Compound; Symmetry; System; Theory; Remark; Result
MgYPt2Al2; P-3m1; -; MACE-MPA-0 (machine-learned potential); -; "elastic constant C44 31.16 GPa; Poisson's ratio (Hill average) 0.309; longitudinal speed of sound in a polycrystal 4.124 km/s; transverse speed of sound in a polycrystal 2.167 km/s; elastic Debye temperature 273.4 K"
NaPtPS₂O₂; Ima2, orthorhombic; -; r²SCAN+D3(BJ)-ATM; -; "hole mass (harmonic mean over directions) 2.643 m_e; highest zone-centre vibration of the computed cell 1043 cm⁻¹"
Si₂Ge₃C; Imm2, orthorhombic; +1% isotropic strain within the (001) plane; r2SCAN; -; "density of states within about 0.2 eV of the Fermi level 0.023 states/eV per atom; energy relative to the unstrained cell 2.146 meV/atom; mean in-plane stress, positive in tension 1.899 GPa"
Li2BiIO6; Fm-3m; -; GW (G₀W₀@HSE06); -; calculated smallest direct gap 4.537 eV
cobalt disilicide; P4/mmm, tetragonal; -; PBEsol; -; "density of states within about 0.2 eV of the Fermi level 0.599 states/eV per atom; mean Fermi velocity 2.921 10⁵ m/s; spin polarisation near the Fermi level -19.12 %; largest spin moment on one atom 0.114 μB"
Sr₂Cu₂MgO₂S₂; I4/mmm, tetragonal; -; HISS; -; calculated smallest direct gap 3.494 eV
MgVPO₂F₈; Cm, monoclinic; -; rVV10; without LO-TO splitting; highest zone-center phonon 1295 cm⁻¹
Sr7CaN4; R3m; -; PBEsol; -; lowest optical phonon at the zone centre (negative if imaginary) 89.32 cm⁻¹
WC2; R-3m; on the lattice of WB2; r2SCAN; -; "mean distance to the nearest neighbour 2.018 Å; mean distance from the C site to its 3 nearest neighbours 1.982 Å"
SrPbCdO₂Cl₂; Cm, monoclinic; -; PBEsol; -; formation energy -1.7 eV per atom
AuHg₂BSe₂S₂; Pmn2₁, orthorhombic; -; r2SCAN; -; calculated smallest direct gap 1.015 eV
RuGa₂; I4/mmm, tetragonal; -; r2SCAN; -; "density 9.519 g/cm³; mean distance to the nearest neighbour 2.627 Å; lattice constant a 3.186 Å; lattice constant c 8.266 Å; mean distance from the Ga site to its 14 nearest neighbours 2.815 Å"
SrAl₂GaGe; Imm2, orthorhombic; -; r²SCAN+rVV10; doubtful: it includes the strain energy of another functional's geometry; formation energy -0.3 eV per atom
ZrPd₅; Cmmm, orthorhombic; -; AM05; doubtful: it includes the strain energy of another functional's geometry; formation energy -0.6 eV per atom
PdIn₂; Fm3̄m, cubic; -; PBEsol; -; elastic Debye temperature 214.5 K
antifluorite dimagnesium germanide; Fm3̄m, cubic; -; LDA; -; volume 21 Å³ per atom
RbNa₂H₂F; I4/mmm, tetragonal; -; AFQMC; -; cohesive energy 2.525 eV/atom
Ir₆Zn₃Al₂Ga; Immm, orthorhombic; -; SevenNet-l3i5 (machine-learned potential); -; volume 14 Å³ per atom
RbAsTe2; R3m; -; PET-MAD-S 1.6+D3(BJ) (machine-learned potential); -; formation energy -0.5 eV per atom
YPt3P; P4mm; -3% biaxial strain in the (001) plane, other dimensions held; PBEsol; -; lowest optical phonon at the zone centre (negative if imaginary) 91.53 cm⁻¹
Sr₃Bi₂Se₄Te₂; R3̄m, rhombohedral; -; HSE06+D3(BJ); -; electron effective mass 0.19 electron masses
Ta₂Cu; I4/mmm, tetragonal; at the lattice parameters of Ta₂Pt; HSE12s; without LO-TO splitting; highest zone-center phonon 185 cm⁻¹
NaCuS; P4/nmm, tetragonal; -; mBEEF; -; hole mass (harmonic mean over directions) 0.663 m_e
Be₃CdZn₂Se₆; P3m1, trigonal; -; PET-OMat-S (machine-learned potential); without LO-TO splitting; highest zone-center phonon 533 cm⁻¹